At the PBE level, a thin (001)-oriented layer of titanium disilicide (approximately 9 Å thick, with Ta on the outermost Ti sites) shows a ⟨d<sub>NN</sub>⟩ of 2.556 Å, a thickness between the outermost atoms of 6.624 Å and a distance from a substituent to the closest unsubstituted atom of the slab of 2.539 Å. According to PBE, a neutral Cd vacancy (site 4 of 4) in CdZnS2 in P3m1 (48-atom cell, from the pure elements) has a formation energy E<sub>f</sub> of 3.70 eV.